Computed values

[PBEsol ΔSCF on r2SCAN+rVV10 geometries] Mo(110), with half a layer of O in threefold hollows (2×1), surface Mo atom (bonded to O and 10 Mo, and to O of the adsorbate; 1.1 Å below the adsorbate-free surface's top heavy atom; one of 2 alike) beside intact adsorbed hexafluoroacetylacetone (enol), coverage 0.89 per nm² (remark: its lab check passed, but had no case like this; at best metastable, as a reacted form is lower): core-level Mo 3d5/2 binding energy (from the Fermi level, calibrated to one measured line) = 228.11 eV, core-level Mo 3d5/2 binding-energy shift (relative to the substrate's own line) = 0.21 eV